DFT results

Compound & Case & Theory & Shortest adsorbate–surface Cl–Cu distance (Cl of the adsorbate, Cu of the surface) [angstrom] & Bader net charge of the adsorbate [e] \\
\hline
bare Cu(111) & trichloro(propyl)silane adsorbed, 0.88 nm² cell & r²SCAN+rVV10 & 2.97 & -0.06 \\